Computed values

We ran rev-vdW-DF2 on the band of the skeletal bend at C bonded to three C and O (mixed with the skeletal bend at Hf bonded to two Cl and three O; rock of CH3 bonded to C; one mode per cell) at the reacting site after the step O-HfCl3* + tBuOH → O-HfCl2(OtBu)* + HCl (earlier: HfCl4 binds at O-H and loses Cl as HCl) on α-cristobalite SiO2(101) with 4.9 single silanols per nm² (1.6 nm² cell) (remark: not checked against measurements; the product may have lower forms) and found that its IR intensity per cell with the field normal to the surface is 0.9 km/mol.